formula & space group & system & experiment & method & remark & result \\
\hline
ordered Mg$_{0.5}$Zn$_{0.5}$O & Cm, No. 8 & - & - & SevenNet-0 (machine-learned potential) & - & formation energy per atom -2.07 eV per atom \\
O3-NaCrO$_{2}$ & - & -1% [1-100] uniaxial strain & - & GGA-PBEsol & not the ground state & atomic volume 10.1 Å3/atom \\
K$_{4}$HgAs$_{2}$ & R-3m, No. 166 & - & - & GGA-PBEsol & - & shear modulus (VRH average) 8.03 GPa; Hill-averaged Young's modulus 20.68 GPa; elastic stiffness coefficient c$_{11}$ 28.85 GPa; elastic stiffness coefficient c$_{12}$ 9.33 GPa; elastic stiffness coefficient c$_{13}$ 7.57 GPa \\
Cl$_{2}$NbP$_{2}$W & P$\bar{6}$m2, no. 187 & - & - & SevenNet-0 (machine-learned potential) & doubtful: it includes the strain energy of another functional's geometry & formation energy per atom -0.36 eV per atom \\
B2 W$_{0.5}$Mo$_{0.5}$ & - & ε = -4.5% along [111], all other strain components zero & - & EAM (force field) & - & lowest Γ-point phonon frequency excluding acoustic modes (imaginary reported as negative) 198.9 1/cm \\
hexagonal MoP & - & - & - & GGA-PBE & - & electronic density of states near the Fermi level (within about 0.2 eV) 0.405 states/eV per atom; mean magnitude of the group velocity on the Fermi surface 6.009 10⁵ m/s \\
Mo$_{3}$SnS$_{5}$Se$_{3}$ & P3m1, No. 156 & - & - & PET-OMAD-S+D3(BJ) (machine-learned potential) & without LO-TO splitting & top zone-centre optical mode 433 1/cm \\
ordered Cd$_{0.75}$Zn$_{0.25}$Se$_{0.5}$Te$_{0.5}$ & P3m1, No. 156 & -4.5% [0001] uniaxial strain & - & r²SCAN & without LO-TO splitting & top zone-centre optical mode 226 1/cm \\
Cu$_{2}$InScO$_{4}$ & P-31m, No. 162 & - & - & PBE+U & - & electron band mass 0.55 mₑ \\
CdHgSeTe & P3m1 & - & - & GGA-PBE & - & lowest Γ-point phonon frequency excluding acoustic modes (imaginary reported as negative) 25.14 1/cm \\
Tl$_{2}$LiInCl$_{6}$ & P-3m1, No. 164 & - & - & GGA-PBE & - & directional harmonic mean hole mass ⟨1/m$_{h}$*⟩⁻¹ 2.059 mₑ \\
TiMo$_{3}$N$_{4}$ & P-3m1, No. 164 & (0001) in-plane biaxial strain of +2% & - & RPBE & - & electronic density of states near the Fermi level (within about 0.2 eV) 0.426 states/eV per atom \\
ordered PbS$_{0.25}$Se$_{0.25}$Te$_{0.5}$ & R3m, No. 160 & (0001) in-plane biaxial strain of +2% & - & DFT-LDA & - & strain component in the direction normal to (0001) -2.273 % \\
Sr$_{2}$SnS$_{4}$ & Ama2, No. 40 & (010) in-plane biaxial strain of +2.4% & - & GGA-PBEsol & - & directional harmonic mean hole mass ⟨1/m$_{h}$*⟩⁻¹ 0.775 mₑ; E(ε) − E(0) 7.207 meV/atom; average in-plane stress (tensile positive) 1.818 GPa \\
Mg3CuO4 & P2/m & - & - & GGA-PBE & - & formation energy per atom -2.10 eV per atom \\
rutile TiO$_{2}$ & P4$_{2}$/mnm, No. 136 & - & formation enthalpy = -945 kJ/mol (rutile, 298.15 K) & GGA-PBEsol & - & formation energy per atom -3.11 eV per atom \\